DFT results

| crystal | case | functional | remark | reaction energy from separated reactants to separated products [eV] |
|---|---|---|---|---|
| a Si dangling bond (backed by three Si) near the interface of HfO2 on Si(001) | 0.7 Å into the Si from interface 2, the lower (001) face of Si against HfO2, total charge 0, reaction: Si• + HCl → Si-Cl + H | r2SCAN | one path at one site in one model; not checked against measurements | 0.36 |
| Ge dangling bond bonded to two Si atoms and one Ge atom near the interface between SiO2 and fully relaxed Si0.75Ge0.25(001) | 0.9 Å into the Si0.75Ge0.25 from interface 1, total charge 0, reaction: Ge• + HF → Ge-F + H | RPBE | one path at one site in one model; not checked against measurements | 1.30 |
| a Si dangling bond (backed by two O and one Si) near the interface of SiO2 on Si(111) | 1.4 Å into the amorphous SiO2 from interface 1, total charge 0, reaction: Si• + H2 → Si-H + H | r2SCAN+rVV10 | one path at one site in one model; an end point may not be fully relaxed; the same calculation in HSE06 missed its lab check | 0.81 |
| threefold-coordinated Ge with a dangling bond, bonded to two Ge and one Si, near the interface of SiO2 on strain-relaxed Si0.25Ge0.75(001) | 0.5 Å into the Si0.25Ge0.75 from interface 2, total charge 0, reaction: Ge• + HF → Ge-F + H | r2SCAN | one path at one site in one model; not checked against measurements | 1.04 |